{"compound": "BiAl(BO3)2", "space_group": "R-3", "system": "temperature: 300", "method": "DFT-r2SCAN", "lattice thermal conductivity along c at 300 K by the Boltzmann equation in r2SCAN [W/(m K)]": 6.50}
{"compound": "Na2 S3 Si1", "space_group": "Cc, monoclinic", "method": "r2SCAN+rVV10", "density [g/cm³]": 2.16, "cohesive energy [eV/atom]": 3.88}
{"compound": "Al2 Pd1", "space_group": "Fm-3m, cubic", "method": "DFT-r2SCAN", "density [g/cm³]": 5.19, "energy above competing phases [meV/atom]": 38, "cohesive energy [eV/atom]": 4.40, "states at Fermi level [per eV per atom]": 0.37}
{"compound": "B1 Mn1 O3", "space_group": "C2/c, monoclinic", "system": "temperature: 300", "method": "Boltzmann equation in the hybrid HSE06", "mean width of the phonons, as a share of their frequency, at 300 K by the Boltzmann equation in HSE06 [%]": 1.05, "share of the lattice thermal conductivity that is tunnelling between modes at 300 K by the Boltzmann equation in HSE06 [%]": 2.03}